DFT results

compound  system  theory  remark  result
gaseous MeCpH  10 Pa in 100 Pa of N2, MeCpH: 1-methylcyclopentadiene  unimolecular rate theory on PBE0-D3(BJ)  the same calculation in ωB97M-V missed its lab check on main-group rates; faster routes may be missing  log10 of an upper bound on the total one-step unimolecular decomposition rate in s⁻¹ (100 °C) -28.1; log10 of an upper bound on the total one-step unimolecular decomposition rate in s⁻¹ (200 °C) -18.5; log10 of an upper bound on the total one-step unimolecular decomposition rate in s⁻¹ (300 °C) -12.3; log10 of an upper bound on the total one-step unimolecular decomposition rate in s⁻¹ (400 °C) -7.9; temperature at which an upper bound on the total one-step unimolecular decomposition rate reaches 0.01 s⁻¹ 605 °C
gaseous Al(N(CH3)2)2(hfac)  10 Pa in 100 Pa of N2, hfac: hexafluoroacetylacetonate  unimolecular rate theory on r²SCAN-D4//PBE0-D3(BJ)  the same calculation in ωB97M-V missed its lab check on main-group rates  log10 of an upper bound on the total one-step unimolecular decomposition rate in s⁻¹ (100 °C) -16.8; log10 of an upper bound on the total one-step unimolecular decomposition rate in s⁻¹ (200 °C) -10.1; log10 of an upper bound on the total one-step unimolecular decomposition rate in s⁻¹ (300 °C) -5.1; log10 of an upper bound on the total one-step unimolecular decomposition rate in s⁻¹ (400 °C) -1.5; temperature at which an upper bound on the total one-step unimolecular decomposition rate reaches 0.01 s⁻¹ 385 °C
gaseous NbBr4  10 Pa in N2 carrier gas at 100 Pa  unimolecular rate theory on CCSD(T)//PBE0-D3(BJ)  the same calculation in ωB97M-V missed its lab check on main-group rates  log10 of an upper bound on the total one-step unimolecular decomposition rate in s⁻¹ (100 °C) -29.9; log10 of an upper bound on the total one-step unimolecular decomposition rate in s⁻¹ (200 °C) -20.3; log10 of an upper bound on the total one-step unimolecular decomposition rate in s⁻¹ (300 °C) -14.2; log10 of an upper bound on the total one-step unimolecular decomposition rate in s⁻¹ (400 °C) -10.1; temperature at which an upper bound on the total one-step unimolecular decomposition rate reaches 0.01 s⁻¹ 790 °C
gaseous ZrI3  10 Pa in N2 carrier gas at 100 Pa  unimolecular rate theory on ωB97M-V//PBE0-D3(BJ)  this method missed its lab check on main-group rates; a ground state's spin is unsure  log10 of an upper bound on the total one-step unimolecular decomposition rate in s⁻¹ (100 °C) -33.7; log10 of an upper bound on the total one-step unimolecular decomposition rate in s⁻¹ (200 °C) -23.9; log10 of an upper bound on the total one-step unimolecular decomposition rate in s⁻¹ (300 °C) -17.7; log10 of an upper bound on the total one-step unimolecular decomposition rate in s⁻¹ (400 °C) -13.3
gaseous CF2CCHC(CF2)OH  10 Pa in N2 carrier gas at 100 Pa  unimolecular rate theory on r²SCAN-D4//PBE0-D3(BJ)  the same calculation in ωB97M-V missed its lab check on main-group rates; faster routes may be missing  log10 of an upper bound on the total one-step unimolecular decomposition rate in s⁻¹ (100 °C) -28.0; log10 of an upper bound on the total one-step unimolecular decomposition rate in s⁻¹ (200 °C) -18.5; log10 of an upper bound on the total one-step unimolecular decomposition rate in s⁻¹ (300 °C) -12.4; log10 of an upper bound on the total one-step unimolecular decomposition rate in s⁻¹ (400 °C) -8.0; temperature at which an upper bound on the total one-step unimolecular decomposition rate reaches 0.01 s⁻¹ 610 °C
gaseous CO2  10 Pa in N2 carrier gas at 100 Pa  unimolecular rate theory on ωB97M-V//PBE0-D3(BJ)  this method missed its lab check on main-group rates; the fastest channel needs a change of spin, so may be far slower  log10 of an upper bound on the total one-step unimolecular decomposition rate in s⁻¹ (100 °C) -63.1; log10 of an upper bound on the total one-step unimolecular decomposition rate in s⁻¹ (200 °C) -47.6; log10 of an upper bound on the total one-step unimolecular decomposition rate in s⁻¹ (300 °C) -37.5; log10 of an upper bound on the total one-step unimolecular decomposition rate in s⁻¹ (400 °C) -30.4
gaseous NbCl5  10 Pa in N2 carrier gas at 100 Pa  unimolecular rate theory on r²SCAN-D4//PBE0-D3(BJ)  the same calculation in ωB97M-V missed its lab check on main-group rates  log10 of an upper bound on the total one-step unimolecular decomposition rate in s⁻¹ (100 °C) -24.9; log10 of an upper bound on the total one-step unimolecular decomposition rate in s⁻¹ (200 °C) -16.0; log10 of an upper bound on the total one-step unimolecular decomposition rate in s⁻¹ (300 °C) -10.3; log10 of an upper bound on the total one-step unimolecular decomposition rate in s⁻¹ (400 °C) -6.4; temperature at which an upper bound on the total one-step unimolecular decomposition rate reaches 0.01 s⁻¹ 585 °C
gaseous tmeda  10 Pa in 100 Pa of N2, tmeda: tetramethylethylenediamine  unimolecular rate theory on r²SCAN-D4//PBE0-D3(BJ)  the same calculation in ωB97M-V missed its lab check on main-group rates  log10 of an upper bound on the total one-step unimolecular decomposition rate in s⁻¹ (100 °C) -16.1; log10 of an upper bound on the total one-step unimolecular decomposition rate in s⁻¹ (200 °C) -8.2; log10 of an upper bound on the total one-step unimolecular decomposition rate in s⁻¹ (300 °C) -3.1; log10 of an upper bound on the total one-step unimolecular decomposition rate in s⁻¹ (400 °C) 0.6; temperature at which an upper bound on the total one-step unimolecular decomposition rate reaches 0.01 s⁻¹ 325 °C
gaseous WCl6  10 Pa in N2 carrier gas at 100 Pa  unimolecular rate theory on r²SCAN-D4//PBE0-D3(BJ)  the same calculation in ωB97M-V missed its lab check on main-group rates; spin-orbit coupling is treated only roughly  log10 of an upper bound on the total one-step unimolecular decomposition rate in s⁻¹ (100 °C) -15.6; log10 of an upper bound on the total one-step unimolecular decomposition rate in s⁻¹ (200 °C) -8.5; log10 of an upper bound on the total one-step unimolecular decomposition rate in s⁻¹ (300 °C) -4.0; log10 of an upper bound on the total one-step unimolecular decomposition rate in s⁻¹ (400 °C) -1.0; temperature at which an upper bound on the total one-step unimolecular decomposition rate reaches 0.01 s⁻¹ 365 °C
gaseous SiI3CH2CHCH2  10 Pa in 100 Pa of N2  unimolecular rate theory on CCSD(T)//PBE0-D3(BJ)  the same calculation in ωB97M-V missed its lab check on main-group rates; faster routes may be missing; the program warned about an electronic state  log10 of an upper bound on the total one-step unimolecular decomposition rate in s⁻¹ (100 °C) -22.1; log10 of an upper bound on the total one-step unimolecular decomposition rate in s⁻¹ (200 °C) -13.4; log10 of an upper bound on the total one-step unimolecular decomposition rate in s⁻¹ (300 °C) -7.7; log10 of an upper bound on the total one-step unimolecular decomposition rate in s⁻¹ (400 °C) -3.7; temperature at which an upper bound on the total one-step unimolecular decomposition rate reaches 0.01 s⁻¹ 455 °C
gaseous TaCl5  10 Pa in N2 carrier gas at 100 Pa  unimolecular rate theory on ωB97M-V//PBE0-D3(BJ)  this method missed its lab check on main-group rates  log10 of an upper bound on the total one-step unimolecular decomposition rate in s⁻¹ (100 °C) -30.1; log10 of an upper bound on the total one-step unimolecular decomposition rate in s⁻¹ (200 °C) -20.1; log10 of an upper bound on the total one-step unimolecular decomposition rate in s⁻¹ (300 °C) -13.6; log10 of an upper bound on the total one-step unimolecular decomposition rate in s⁻¹ (400 °C) -9.1; temperature at which an upper bound on the total one-step unimolecular decomposition rate reaches 0.01 s⁻¹ 690 °C
gaseous Rh(EtCp)(CO)2  10 Pa in 100 Pa of N2  unimolecular rate theory on PBE0-D3(BJ)  the same calculation in ωB97M-V missed its lab check on main-group rates; a ground state's spin is unsure  log10 of an upper bound on the total one-step unimolecular decomposition rate in s⁻¹ (100 °C) -14.9; log10 of an upper bound on the total one-step unimolecular decomposition rate in s⁻¹ (200 °C) -7.9; log10 of an upper bound on the total one-step unimolecular decomposition rate in s⁻¹ (300 °C) -3.3; log10 of an upper bound on the total one-step unimolecular decomposition rate in s⁻¹ (400 °C) -0.1; temperature at which an upper bound on the total one-step unimolecular decomposition rate reaches 0.01 s⁻¹ 340 °C
gaseous Al(CH3)I2  10 Pa in 100 Pa of N2  unimolecular rate theory on r²SCAN-D4//PBE0-D3(BJ)  the same calculation in ωB97M-V missed its lab check on main-group rates  log10 of an upper bound on the total one-step unimolecular decomposition rate in s⁻¹ (100 °C) -24.7; log10 of an upper bound on the total one-step unimolecular decomposition rate in s⁻¹ (200 °C) -16.0; log10 of an upper bound on the total one-step unimolecular decomposition rate in s⁻¹ (300 °C) -10.5; log10 of an upper bound on the total one-step unimolecular decomposition rate in s⁻¹ (400 °C) -6.8; temperature at which an upper bound on the total one-step unimolecular decomposition rate reaches 0.01 s⁻¹ 610 °C
gaseous HfCp2Cl2  10 Pa in 100 Pa of N2  unimolecular rate theory on ωB97M-V//PBE0-D3(BJ)  this method missed its lab check on main-group rates  log10 of an upper bound on the total one-step unimolecular decomposition rate in s⁻¹ (100 °C) -33.1; log10 of an upper bound on the total one-step unimolecular decomposition rate in s⁻¹ (200 °C) -21.7; log10 of an upper bound on the total one-step unimolecular decomposition rate in s⁻¹ (300 °C) -14.3; log10 of an upper bound on the total one-step unimolecular decomposition rate in s⁻¹ (400 °C) -9.1; temperature at which an upper bound on the total one-step unimolecular decomposition rate reaches 0.01 s⁻¹ 615 °C
gaseous HI  10 Pa in N2 carrier gas at 100 Pa  unimolecular rate theory on CCSD(T)//PBE0-D3(BJ)  the same calculation in ωB97M-V missed its lab check on main-group rates  log10 of an upper bound on the total one-step unimolecular decomposition rate in s⁻¹ (100 °C) -33.6; log10 of an upper bound on the total one-step unimolecular decomposition rate in s⁻¹ (200 °C) -25.1; log10 of an upper bound on the total one-step unimolecular decomposition rate in s⁻¹ (300 °C) -19.5; log10 of an upper bound on the total one-step unimolecular decomposition rate in s⁻¹ (400 °C) -15.7
gaseous WO2I2  10 Pa in N2 carrier gas at 100 Pa  unimolecular rate theory on ωB97M(2)//PBE0-D3(BJ)  the same calculation in ωB97M-V missed its lab check on main-group rates  log10 of an upper bound on the total one-step unimolecular decomposition rate in s⁻¹ (100 °C) -28.1; log10 of an upper bound on the total one-step unimolecular decomposition rate in s⁻¹ (200 °C) -19.1; log10 of an upper bound on the total one-step unimolecular decomposition rate in s⁻¹ (300 °C) -13.4; log10 of an upper bound on the total one-step unimolecular decomposition rate in s⁻¹ (400 °C) -9.5; temperature at which an upper bound on the total one-step unimolecular decomposition rate reaches 0.01 s⁻¹ 765 °C